Calculated properties

Within r2SCAN+U, Sr3Pb2Mn5O15 in R-3 is found to have a magnetic moment of 0.00 Bohr magnetons per atom.
Within r2SCAN+rVV10, RhTeI in R3m is found to have a magnetic moment of 0.00 Bohr magnetons per atom.
Within DFT (PBE), CsLuBr4 in I41/a is found to have a magnetic moment of 0.00 Bohr magnetons per atom.
SrMn3CuAs3 in Pmm2 was studied in DFT (r2SCAN), where its magnetic moment equals 0.61 Bohr magnetons per atom.